Computed values

[DFT-LDA] monoclinic LaFeSi2 [C2/m, monoclinic]: density of states N(E) averaged over approximately E_F ± 0.4 eV = 0.789 states/eV per atom
[Stillinger-Weber (force field)] CdZn3S2Se2 [Amm2]: cell volume per atom = 23 Å3/atom
[MACE-MPA-0 (machine-learned potential)] rhombohedral Mg5Se3Te2 [R3m, rhombohedral]: single-crystal elastic constant C44 = 12.56 GPa, isotropic Poisson ratio (VRH) = 0.345, v_L (polycrystal) = 4.362 km s⁻¹, transverse elastic wave velocity in the polycrystal = 2.123 km s⁻¹, Θ_D (elastic) = 228.8 K
[rVV10] SnWMoS6 [Cm], +2% uniaxial strain along [010], other dimensions held: elastic strain energy = 4.073 meV atom⁻¹, σ (uniaxial, tension positive) = 3.100 GPa
[optB88-vdW] orthorhombic AgAlIn2 [Amm2, orthorhombic]: density of states N(E) averaged over approximately E_F ± 0.2 eV = 0.394 states/eV per atom, avg. Fermi velocity v_F = 10.59 10⁵ m/s
[DFT (r2SCAN)] Ag2Cu2TiTe4 [I-42m], +1.5% biaxial strain in the (001) plane, other dimensions held: lowest Γ-point phonon frequency excluding acoustic modes (imaginary reported as negative) = 44.13 1/cm
[DFT (PBEsol)] rhombohedral SrLaAsS [R3m, rhombohedral]: formation enthalpy = -1.8 eV/atom
[DFT (PBEsol)] orthorhombic MoWIrNi [Fmmm, orthorhombic]: computed VBM–CBM gap = 0.0 eV
[DFT (PBEsol)] cubic CuBC4N4 [P-43m, cubic], biaxially strained by -1.6% in the (001) plane: total (electronic + ionic) dielectric constant = 3
[hybrid DFT (HSE06)] trigonal InGa5Sb6 [P3m1, trigonal]: computed minimum direct band gap = 0.409 eV, harmonic mean of the directional hole effective masses = 0.092 mₑ
[r2SCAN+D3(BJ)] monoclinic Cs2Rb2HFBr2 [P2/m, monoclinic]: average high-frequency dielectric constant = 2.499, long-wavelength index of refraction (isotropic average) = 1.581
[rev-vdW-DF2] tetragonal ScNaF4 [P4/mmm, tetragonal]: conduction-band effective mass = 3.00 mₑ
[rigid-ion Morse (force field)] ilmenite-type ZnSiO3: lowest Γ-point phonon frequency excluding acoustic modes (imaginary reported as negative) = 153.5 1/cm
[DFT (r2SCAN)] tetragonal SrLaRu2Sn2 [P4mm, tetragonal]: product of resistivity and electron mean free path along the c direction = 32.04 10⁻¹⁶ Ω m²
[HISS] CsCl-type RhIn [Pm-3m]: computed VBM–CBM gap = 0.0 eV
[hybrid DFT (HSE06)] orthorhombic CsRbPb2I6 [Pmn2_1, orthorhombic] (remark: doubtful: it includes the strain energy of another functional's geometry): mixing energy relative to CsPbI3 and RbPbI3 in the Pnma structure = -0.279 meV atom⁻¹